Formula  Space group  Case  Method  Remark  Substitution energy E_sub [eV]
potassium chloride  Pm-3m  Ba incorporated on the K sublattice (BaK), 1 of 16 replaced  RPBE  doubtful: it includes the strain energy of another functional's geometry  1.42
ordered Nb0.5Ta0.5Si  Pmm2  W incorporated on the Ta sublattice (WTa), 1 of 8 replaced  PBEsol  -  0.62